compound  case  method  result
alpha-Ge  C_Ge-F_i complex, at the measured lattice, charge +1, atom: Ge with 1 F at 1.88 Å, 1 C at 2.03 Å and 2 Ge at 2.49 Å, 1.9 Å from the defect  r2SCAN  Bader charge of Ge (ground state) 0.77 e; change in the Bader charge of Ge (from the perfect crystal) 0.77 e
rutile GeO2  F_O-N_O complex, net charge 0 e  r2SCAN  Bader charge of Ge (mean over 2 atoms 1.5 Å from the defect's centre) 2.50 e; Bader charge of O (mean over 4 atoms 2.4 Å from the defect's centre) -1.29 e; Bader charge of Ge (one atom 3.1 Å from the defect's centre) 2.52 e; Bader charge of Ge (one atom 3.2 Å from the defect's centre) 2.60 e; Bader charge of O (mean over 4 atoms 3.6 Å from the defect's centre) -1.29 e; Bader charge of O (mean over 4 atoms 3.7 Å from the defect's centre) -1.30 e